Computed values

| formula | space group | system | functional | remark | surface energy per unit area [J m-2] |
|---|---|---|---|---|---|
| (010)-oriented monoclinic In5As2Sb3 surface | Cm, #8 | 6.7 Å thick layer | LDA | doubtful: it includes the strain energy of another functional's geometry | 0.6 |
| UCuGa | P63/mmc | (10-10) surface, 7.9 Å film | PET-OMat-S (machine-learned potential) | - | 1.3 |
| NbNiAs | Pnma | (001) surface, 14.4 Å film | r²SCAN+rVV10 | - | 2.1 |
| (001)-oriented monoclinic WTiO3 surface | C2/m, #12 | 13.3 Å thick layer | r2SCAN | - | 1.1 |
| (100)-oriented tetragonal AlTiZrSc surface | P4/nmm, #129 | 8.3 Å thick layer | PBEsol | - | 1.7 |
| (100)-oriented tetragonal PbAgSeF surface | P4/nmm, #129 | 6.1 Å thick layer | MACE-MPA-0 (machine-learned potential) | - | 0.4 |
| (11-20)-oriented rhombohedral AlNiCo2 surface | R3m, #160 | 5.1 Å thick layer | r2SCAN | - | 2.0 |
| (11-20)-oriented rhombohedral Al4AgCo2 surface | R3m, #160 | 5.6 Å thick layer | r2SCAN | doubtful: it includes the strain energy of another functional's geometry | 1.4 |
| (100)-oriented tetragonal Fe2YGeP surface | I4mm, #107 | 3.9 Å thick layer | PBEsol | - | 2.0 |
| (10-10)-oriented trigonal ZrTaCSn surface | P-3m1, #164 | 11.4 Å thick layer | r²SCAN+D3(BJ) | - | 2.8 |
| (100)-oriented monoclinic Zr2HfCa3N6 surface | C2/m, #12 | 7.0 Å thick layer | PET-OMat-S (machine-learned potential) | - | 0.9 |
| (100)-oriented tetragonal Tl2MgSiSe4 surface | I-42m, #121 | 4.0 Å thick layer | PBEsol | - | 0.2 |
| (110)-oriented tetragonal Ni4PdPt3 surface | P4mm, #99 | 5.7 Å thick layer | HSE06 | doubtful: it includes the strain energy of another functional's geometry | 1.7 |
| (100)-oriented monoclinic Co4Fe5Ge surface | C2/m, #12 | 17.2 Å thick layer | r2SCAN | - | 3.1 |
| monoclinic BaWO4 (barium tungstate) | P21/m, #11 | (001) face, 7.3 Å thick layer | PBEsol | - | 0.3 |
| K2PtSb2 | Cmcm | (100) surface, 10.3 Å film | PBEsol | - | 0.3 |